Simulation summary

[DFT (PBEsol)] CaC2-type SrC2: density = 3.337 g/cm³, mean distance to the nearest neighbour = 1.756 Å, lattice constant a = 4.056 Å, lattice constant c = 6.753 Å, shortest distance from Sr to another atom = 2.745 Å [expt.: density 3.19 g/cm³ (pycnometry), a = 4.11, c = 6.68 Å (tetragonal)]
[DFT (PBEsol)] FeCo4Ni8 (C2/m): bulk modulus = 232 GPa
[SCAN] GeSbTe3 (R3m): density of states within about 0.2 eV of the Fermi level = 0.482 states/eV per atom
[r2SCAN meta-GGA] ordered Cd0.2Zn0.8O (I4/mmm), biaxially strained by -1% in the (001) plane: volume = 10.5 Å³ per atom
[r²SCAN+SOC] KYbBr3 (Pm-3m), biaxially strained by +0.75% in the (111) plane (remark: 4f levels left out): hole mass (harmonic mean over directions) = 1.408 m_e
[DFT-LDA] C12H11Cl3CoN6 (P-1), pressurized to 2 GPa: largest spin moment on one atom = 2.284 μB
[DFT (PBEsol)] Sr2PbB3P3O15 (C2) (remark: doubtful): mean electron effective mass = 2.17 electron masses
[PET-MAD-S 1.6 (machine-learned potential)] γ-Ti3O5 (C2/c), -3.6% strain along [100], no Poisson relaxation: energy relative to the unstrained cell = 10.08 meV/atom, uniaxial stress, positive in tension = -8.568 GPa